Calculated properties

Tm3Ru2Ge3 in Cmcm, orthorhombic
functional: r2SCAN
mean Bader charge (Tm): 1.57 e
mean Bader charge (Ru): -1.04 e
mean Bader charge (Ge): -0.87 e

ZrP2Se6 in R3, rhombohedral
functional: r²SCAN+rVV10
mean Bader charge (Zr): 2.01 e
mean Bader charge (P): 0.43 e
mean Bader charge (Se): -0.48 e